Calculated properties

At the r2SCAN+rVV10 with HSE06 band edges level, the hexagonal SrIn2P2 (0001)/cubic BaSnO3 (100) heterojunction, fit 2 shows a valence offset (film less substrate) of 2.75 eV and a conduction offset (film less substrate) of 1.17 eV. According to r2SCAN+rVV10 with HSE06 band edges, the half-Heusler YNiSb (110)/cubic GaAs (110) heterojunction has a valence offset (film less substrate) of 0.274 eV and a conduction offset (film less substrate) of -0.631 eV. At the r2SCAN+rVV10 with HSE06 band edges level, the monoclinic ScTaO4 (010)/tetragonal LiOH (001) heterojunction shows a valence offset (film less substrate) of 0.627 eV and a conduction offset (film less substrate) of 0.233 eV. At the r2SCAN+rVV10 with HSE06 band edges level, R-3m RbTbSe2(0001) on P-3m1 CaZn2As2(0001) (remark: 4f levels left out) shows a valence offset (film less substrate) of 0.970 eV and a conduction offset (film less substrate) of 2.30 eV. According to r2SCAN+rVV10 with HSE06 band edges, the rhombohedral NaHoS2 (10-14)/cubic GaAs (100) heterojunction (remark: 4f levels left out) has a valence offset (film less substrate) of -2.16 eV and a conduction offset (film less substrate) of -0.356 eV. At the r2SCAN+rVV10 with HSE06 band edges level, the rhombohedral RbIO3 (11-20)/tetragonal AlGaAs2 (112) [zincblende (110)] heterojunction shows a valence offset (film less substrate) of -2.85 eV and a conduction offset (film less substrate) of -1.02 eV. At the r2SCAN+rVV10 with HSE06 band edges level, the orthorhombic AgCuS (110)/tetragonal CuInS2 (110) heterojunction shows a valence offset (film less substrate) of 0.348 eV and a conduction offset (film less substrate) of 0.288 eV. At the r2SCAN+rVV10 with HSE06 band edges level, the rhombohedral KHoS2 (10-14)/tetragonal BaTiO3 (110) heterojunction, fit 2 (remark: 4f levels left out) shows a valence offset (film less substrate) of 2.20 eV and a conduction offset (film less substrate) of 2.10 eV. According to r2SCAN+rVV10 with HSE06 band edges, I4/mmm Ca4P2O(001) on P3221 SiO2(01-11) has a valence offset (film less substrate) of 4.53 eV. According to r2SCAN+rVV10 with HSE06 band edges, the rhombohedral Ge4As2Te7 (0001)/monoclinic TaON (100) heterojunction has a valence offset (film less substrate) of 2.62 eV and a conduction offset (film less substrate) of -0.292 eV. At the r2SCAN+rVV10 with HSE06 band edges level, P63/mmc CuScO2(11-20) on I-42d AgAlS2(101) shows a valence offset (film less substrate) of 0.0907 eV and a conduction offset (film less substrate) of 0.551 eV. At the r2SCAN+rVV10 with HSE06 band edges level, the tetragonal AlInP2 (100) [zincblende (110)]/monoclinic AlGa3N4 (010) [wurtzite (11-20)] heterojunction shows a valence offset (film less substrate) of 1.36 eV and a conduction offset (film less substrate) of -0.183 eV.